Simulation summary

| crystal | space group | method | result |
|---|---|---|---|
| tetragonal Ca₄BiTe₂Cl | #139 | PBEsol | modulus of rigidity (Hill average) 22.44 GPa; Young's modulus E in the Hill approximation 55.76 GPa; second-order elastic constant C11 89.29 GPa; second-order elastic constant C12 12.88 GPa; second-order elastic constant C13 13.78 GPa |
| cubic RbSrMg₄ | #216 | MACE-MPA-0 (machine-learned potential) | modulus of rigidity (Hill average) 11.26 GPa; Young's modulus E in the Hill approximation 28.38 GPa; second-order elastic constant C11 34.21 GPa; second-order elastic constant C12 12.42 GPa; second-order elastic constant C44 11.52 GPa; Poisson's ratio (Voigt–Reuss–Hill average) 0.260 |